Simulation summary

one-shot HSE06 on r²SCAN+rVV10 orbitals and geometries gives a t-ZrO₂ (101) slab in vacuum (P42/nmc, 6 cation layers) (indexed on a 3.6 × 3.6 × 5.2 Å cell, bare, doped with 1 Al for Zr and 1 F for O per 45 Å² cell, dopants in the middle layers) (remark: not checked against measurements) a solution energy (taking up corundum and HF and giving off monoclinic ZrO2 and H2O) of 0.227 eV per Al.
PBEsol on r²SCAN+rVV10 geometries gives a free-standing (111) slab of monoclinic (P21/c) HfO₂ with 6 cation layers (unpassivated, 1 Al on Hf sites plus 1 interstitial H per 49 Å² surface cell, dopants in the top cation layer) (remark: not checked against measurements) a solution energy (taking up corundum and H2O and giving off monoclinic HfO2) of 0.002 eV per Al and a change on doping in the vacuum-level step (face near the dopants minus far face) of -0.53 eV.